r2SCAN run on CoAl in Pm-3m, uniaxial deformation normal to the (110) planes, Poisson effect suppressed (remark: run without spin, though a magnetic state lies lower at the highest stress; past the first instability in r2SCAN) finished: shortest Al–Al bond length at peak stress among bonds present in the unstrained crystal = 2.82 Å, longest Al–Al bond length at peak stress (bonds as defined in the unstrained crystal) = 3.18 Å